compound; symmetry; theory; remark; wavenumber of the lowest-lying optical phonon at the Brillouin zone centre (negative if imaginary) [cm⁻¹]
La1 O2 Sb1 Y1; I4mm; MACE-MPA-0 (machine-learned potential); -; 52.49
C1 Ge1 V2; R3m; SevenNet-l3i5 (machine-learned potential); -; 97.51
PdAuIn4; P4/mmm; PBEsol; -; 67.23
Nb2 Si2 W1; P4/mbm; PBEsol; -; 111.3
As2 Ga1 Pd7; I4/mmm; MACE-MPA-0 (machine-learned potential); -; 64.80
CaPt2AlSi; P4/nmm; PBEsol; -; 56.85
Ag5 Ba1 Ga2; Immm; PBEsol; -; 30.71
GaAlSb2; Pca21; PBEsol; -; 48.75
ordered Hg0.25Zn0.75S0.25Te0.75; P3m1; SevenNet-0 (machine-learned potential); -; 21.65
ScPt2In; P4/mmm; PET-MAD-S 1.6 (machine-learned potential); -; 78.31
Au4 Hf1 Mg3; P4/mmm; PET-OMAD-S (machine-learned potential); -; 45.55
N5 Zr4; C2/m; PET-MAD-S 1.6 (machine-learned potential); -; 121.4
Nb6Mo5Mn; Immm; PBEsol; -; 136.3
MnPd4; I4/m; PET-OMat-S (machine-learned potential); not the ground state; 113.4
Pt1 Sn6 Sr2; P-3m1; PBEsol; -; 31.77
Br5 Cl1 Cs2 Ir1; I4mm; MACE-MPA-0 (machine-learned potential); -; 29.63
CoAl3; P-3m1; PBEsol; -; 105.5
ScPdAu4; C2/m; PET-OMAD-S (machine-learned potential); -; 66.55
Au3 Sb1 Sn2; C2/c; PBEsol; -; 38.93
Ca3 N3 Ta1; Cmcm; PET-MAD-S 1.6 (machine-learned potential); -; 61.58
Sc6 Se1 Te2; C2/m; PET-MAD-S 1.6 (machine-learned potential); -; 68.80
Cd1 I6 Pb2; P-31m; PET-OMAD-S+D3(BJ) (machine-learned potential); -; 11.67
Cu1 Hf5 Zn4; P4/mmm; MACE-MPA-0 (machine-learned potential); -; 49.40
As2 O8 Si1 Sr1; C2/m; PBEsol; -; 34.35